When a single Se atom on a pristine freestanding 1H-WS$_{2}$ monolayer (where it lands) is calculated with r2SCAN+rVV10 (remark: within the noise), the frozen-sheet ν̃_harm of the 2nd highest guest mode is 65 cm-1 and the 3rd highest harmonic wavenumber of the guest with the sheet frozen is 62 cm-1.

We ran r2SCAN+rVV10 on an isolated selenium atom on freestanding graphene with a one-ring, six-atom nanopore whose 6 rim carbons are replaced by oxygen (at the transition state for passing through) and found that its maximum guest harmonic frequency in the rigid-sheet approximation is 110 cm-1 and its frozen-sheet ν̃_harm of the 2nd highest guest mode is 109 cm-1.

We ran r2SCAN+rVV10 on one O atom on free-standing monolayer h-BN with a four-atom hole (one N and its three neighbours) whose 6 rim atoms are replaced by O (at the transition state for passing through) (remark: the top is that of leaving the landing site, not of the opening itself; changing places with one of the sheet's atoms may be far easier; within the noise) and found that its frozen-sheet ν̃_harm of the 2nd highest guest mode is 69 cm-1 and its 3rd highest guest frequency from a partial Hessian with the sheet frozen, negative if imaginary is -29 cm-1.

We ran r2SCAN+rVV10 on one H atom on a suspended h-BN monolayer with a V_B whose 3 rim atoms are O-substituted (at the transition state for passing through) and found that its maximum guest harmonic frequency in the rigid-sheet approximation is 1675 cm-1 and its frozen-sheet ν̃_harm of the 2nd highest guest mode is 1012 cm-1.

We ran r2SCAN+rVV10 on one Si atom on free-standing graphene with a single C vacancy whose 3 rim atoms are replaced by N (at the transition state for passing through) and found that its maximum guest harmonic frequency in the rigid-sheet approximation is 842 cm-1, its frozen-sheet ν̃_harm of the 2nd highest guest mode is 840 cm-1 and its 3rd highest guest frequency from a partial Hessian with the sheet frozen, negative if imaginary is -116 cm-1.

When one Br atom on free-standing monolayer 1H-MoS2 with O in place of one S of the upper face (where it lands from above) is calculated with r2SCAN+rVV10 (remark: within the noise), the maximum guest harmonic frequency in the rigid-sheet approximation is 77 cm-1, the frozen-sheet ν̃_harm of the 2nd highest guest mode is 44 cm-1 and the 3rd highest harmonic wavenumber of the guest with the sheet frozen is 33 cm-1.

We ran r2SCAN+rVV10 on one P atom on a free-standing trigonal-prismatic (1H) MoS$_{2}$ monolayer with one upper-plane S atom exchanged for O (at the transition state for passing through) (remark: bonds of the sheet break open) and found that its maximum guest harmonic frequency in the rigid-sheet approximation is 589 cm-1, its frozen-sheet ν̃_harm of the 2nd highest guest mode is 343 cm-1 and its 3rd highest harmonic wavenumber of the guest with the sheet frozen is 285 cm-1.

When one Se atom on a suspended h-BN monolayer with a B-centred tetravacancy (the B and its three nearest neighbours removed) (at the transition state for passing through) is calculated with r2SCAN+rVV10 (remark: bonds of the sheet break open; within the noise), the 3rd highest guest frequency from a partial Hessian with the sheet frozen, negative if imaginary is -47 cm-1.

When one Br atom on free-standing pristine monolayer 1H-WS2 (where it lands) is calculated with r2SCAN+rVV10 (remark: within the noise), the maximum guest harmonic frequency in the rigid-sheet approximation is 94 cm-1, the frozen-sheet ν̃_harm of the 2nd highest guest mode is 24 cm-1 and the 3rd highest guest frequency from a partial Hessian with the sheet frozen, negative if imaginary is -18 cm-1.